[r2SCAN meta-GGA] monoclinic PdNiGeSi (P2_1/m): N(E) within ~0.2 eV of E_F = 0.351 states/eV per atom
[rSCAN] monoclinic NbWSi4(100) (C2/m), d_slab = 12.1 Å: workfunction = 4.40 eV
[vdW-DF-C09] Chevrel-phase lanthanum molybdenum sulfide, neutral La-on-Mo antisite defect, 30-site supercell: N(E) within ~0.4 eV of E_F = 0.254 states/eV per atom
[DFT (PBEsol)] tetragonal RuAl2(100) (I4/mmm), d_slab = 9.5 Å (remark: doubtful: it includes the strain energy of another functional's geometry): specific surface energy = 2.71 J/m^2